Calculated properties

monoclinic In$_{2}$Mg$_{3}$F$_{8}$ (space group C2/m) by r2SCAN+rVV10 → bulk over shear modulus 2.72, longitudinal sound speed 3.07 km/s, transverse sound speed 1.53 km/s, mean sound speed 1.71 km/s, Debye temperature 202 K, minimum lattice thermal conductivity 0.53 W/(m K)
cubic CaK$_{6}$I$_{8}$ (space group Fm-3m) by r2SCAN+rVV10 → bulk over shear modulus 1.84, longitudinal sound speed 2.55 km/s, transverse sound speed 1.43 km/s, mean sound speed 1.59 km/s, Debye temperature 134 K, minimum lattice thermal conductivity 0.24 W/(m K)
monoclinic C$_{20}$H$_{12}$Ag$_{2}$O$_{4}$ (space group C2/c) by r2SCAN+rVV10 → bulk over shear modulus 1.84, longitudinal sound speed 3.74 km/s, transverse sound speed 2.10 km/s, mean sound speed 2.34 km/s, Debye temperature 320 K, minimum lattice thermal conductivity 0.94 W/(m K)
C14H11BrO2S (space group P21) by r2SCAN+rVV10 → bulk over shear modulus 2.52, longitudinal sound speed 3.46 km/s, transverse sound speed 1.77 km/s, mean sound speed 1.98 km/s, Debye temperature 270 K, minimum lattice thermal conductivity 0.82 W/(m K)